* bare alpha-Al<sub>2</sub>O<sub>3</sub> (0001), O atom (bonded to H and C) of intact adsorbed HCOOH, at a coverage of 0.73/nm²: r2SCAN ΔSCF on r2SCAN+rVV10 geometries (remark: not checked against measurements; at best metastable, as a reacted form is lower) initial-state part of the O 1s shift (relative to O bonded to H and C in gaseous HCOOH) 1.76 eV
* H interstitial near the interfaces of HfO<sub>2</sub> on SiO<sub>2</sub> on Si(001), 1.6 Å into the amorphous SiO2 from interface 1, the upper (001) face of Si against SiO2, bonded to 1 Si at charge +1, bonded to 1 Si at charge -1, Fermi level at the VBM of Si, against H2 molecules: HSE (remark: one site in one model; probably a metastable form; not checked against measurements) formation energy (charge 0) 2.42 eV
* gaseous Ga(O2CH)2, name: bis(formato)gallium: binary-encounter-Bethe (BEB) theory on Hartree-Fock orbitals with an ωB97M-V threshold (remark: not checked against measurements) electron-impact ionization rate coefficient (Maxwellian electrons, kT = 2 eV) 1.8e-16 m³/s, electron-impact ionization rate coefficient (Maxwellian electrons, kT = 3 eV) 1.4e-15 m³/s, electron-impact ionization rate coefficient (Maxwellian electrons, kT = 5 eV) 9.8e-15 m³/s, electron-impact ionization rate coefficient (Maxwellian electrons, kT = 10 eV) 5.8e-14 m³/s
* hydroxylated (101) face of α-cristobalite (SiO<sub>2</sub>) bearing 4.9 Q³ silanols per nm², etch step (*O)3Zr(OH) + HF(g) + H2O(g) → (*O)3ZrF + H2O(g) + H2O(g) (HF replacing OH, with H2O as the proton's relay; Zr in place of the reacting Si atom), 1.63 nm² slab model: r2SCAN+rVV10 (remark: the saddle covers only a later part of the step; the saddle may be that of another motion) calculated gap of the thin slab with its surface states (at the transition state) 5.85 eV
* ordered Hf<sub>0.5</sub>Zr<sub>0.5</sub>O<sub>2</sub> (space group Pc, monoclinic), Vac<sub>O</sub>–H<sub>i</sub>, polar orthorhombic phase, Hf and Zr in alternate (001) planes, charge -2, spin 1/2, on the O site with 1 Hf and 2 Zr at a mean 2.11 Å, about C1 symmetry, nucleus: O with 1 Hf at 2.09 Å and 2 Zr at 2.10 to 2.13 Å, 3.59 Å from the atom with the most spin: PBEsol on HSE06 geometries isotropic ¹⁷O hyperfine coupling a -3.89 MHz, axial ¹⁷O hyperfine coupling b (A∥ = a + 2b) -3.55 MHz, quadrupole coupling eQVzz/h of ¹⁷O 1.46 MHz, net spin on the atom (in its Voronoi cell) 0.041 electrons
* cyclic CCCHCHCHCH adsorbed on Al-terminated RuAl(100): rev-vdW-DF2 (remark: this method missed its lab check) formation energy (against CH4(g) and H2(g)) 6.62 eV
* amorphous In-Ga-Zn oxide (In:Ga:Zn = 1:4:1), O atom (neighbours Ga at 1.78 Å (which has 4 O), Ga at 1.79 Å (4 O); 2.95 Å from the defect) at an O vacancy holding one H (charge -1; as H on metal; the missing O was bonded to 3 Ga; nearest metals Ga at 1.5 Å, Ga at 1.6 Å, Ga at 2.1 Å, Ga at 2.7 Å and Ga at 3.4 Å): HSE06 ΔSCF on r2SCAN geometries (remark: not checked against measurements; a learned potential made the glass; metals trap two of the electrons, and in HSE06 such forms are almost never as stable as charge +1; without the cell's charged background, about 0.2 eV higher per unit of positive charge) core-level O 1s binding-energy shift (relative to its element's mean in the defect-free film) -0.76 eV
* otherwise H-covered Si(110), loss peak (mostly the Si-H stretch of SiH bonded to three Si) in the infrared difference spectrum (after less before, reacting groups only, field normal to the surface, 20 cm-1 line width) of the step SiH2Cl* → SiH* + HCl(g) (at two bonded surface atoms (Ge-SiH2Cl and Ge-H)), 1.3 nm² cell: r2SCAN+rVV10 (remark: not checked against measurements; this method's intensities are noisy on Si and Ge, and weak ones by twofold or more; the product may have lower forms) infrared intensity lost (per cell, as that of one line of the same height) 8.0 km/mol
* β-gallium sesquioxide, W<sub>Ga</sub> defect, 6-fold O-coordinated Ga site, mean distance 2.00 Å, total magnetic moment 1 μB for q = +2 and 2 μB for q = +1: HISS (remark: the carrier changes its orbital on the way; such barriers missed their lab check, and real ones can be far lower) Marcus capture barrier (electron capture at charge +2) 0.16 eV
* β-trisilicon tetranitride, C<sub>N</sub>–Vac<sub>N</sub>, charge +1, spin 1/2, on the N site with 3 Si at a mean 1.74 Å and the N site with 3 Si at a mean 1.74 Å, about C1 symmetry, nucleus: Si with 3 N at 1.73 to 1.75 Å and 1 C at 1.82 Å, 1.82 Å from the atom with the most spin: HSE (remark: this charge is never the stable one; the isotropic part lacks core polarization) isotropic ²⁹Si hyperfine coupling a 35.3 MHz, axial ²⁹Si hyperfine coupling b (A∥ = a + 2b) -1.08 MHz
* gaseous AsI3⁺, doublet, cation of: arsenic triiodide: ωB97X-D3(BJ) harmonic wavenumber (mode 1 of 6 in ascending order) 68 cm-1, harmonic wavenumber (mode 2 of 6 in ascending order) 69 cm-1, harmonic wavenumber (mode 3 of 6 in ascending order) 98 cm-1, harmonic wavenumber (mode 4 of 6 in ascending order) 222 cm-1, harmonic wavenumber (mode 5 of 6 in ascending order) 310 cm-1, harmonic wavenumber (mode 6 of 6 in ascending order) 310 cm-1
* Pca2_1 ZrO<sub>2</sub> (010) slab in vacuum (2 cation layers), polar axis along c, clean surfaces: HSE06 on r2SCAN+rVV10 geometries (remark: not checked against measurements; the film left that phase as it relaxed, and what it became depends on the search; the k-mesh can miss a band edge) ionisation energy (mean of both faces) 8.18 eV, electron affinity (mean of both faces) 2.65 eV, calculated band gap (counting any surface states) 5.5 eV
* 180° DW on (31-40) in wurtzite-type AlN, IDB*, kink density 1 per 3.5 cells, wall displacement via kink migration, ε<sub>xx</sub> = ε<sub>yy</sub> = +1% with z along the polar axis: r2SCAN+rVV10 (remark: this method missed its lab check) expansion across the wall 4 pm
* amorphous In-Ga-Zn oxide (In:Ga:Zn = 1:2:1), Ga atom (neighbours O at 1.84, 1.85 and 1.92 Å; H at 1.58 Å; nearest metal Zn at 3.00 Å; 1.58 Å from the defect) at interstitial H (charge -1; as H on metal; nearest metals Ga at 1.6 Å, Zn at 2.1 Å, Ga at 2.7 Å, Ga at 3.1 Å and Ga at 3.2 Å): LAK on r2SCAN geometries (remark: such values missed their lab check; a learned potential made the glass; usually not the lowest form at this charge; includes a lasting rearrangement of the glass) quadrupole coupling C_Q of ⁷¹Ga -23.0 MHz, field-gradient asymmetry η 0.82
* gas-phase ligand exchange CoCp2 + AlCl3 → CoCpCl + AlCpCl2: ωB97M-V//ωB97X-D3(BJ) (remark: not checked against measurements; spin-contaminated) transition-state enthalpy at 298 K (relative to the separated reactants, doublet path, step 2 of 2) -25.4 kJ/mol
* gallium mononitride (space group P6<sub>3</sub>mc, hexagonal), wurtzite, equibiaxial tensile strain in the (0001) plane, out-of-plane stress relaxed: RPBE mean in-plane true stress (at 0.8% biaxial strain) 2.95 GPa, mean in-plane true stress (at 2% biaxial strain) 6.97 GPa, mean in-plane true stress (at 4% biaxial strain) 12.7 GPa, mean in-plane true stress (at 6% biaxial strain) 17.4 GPa, mean in-plane true stress (at 8% biaxial strain) 21.0 GPa, mean in-plane true stress (at 10% biaxial strain) 23.7 GPa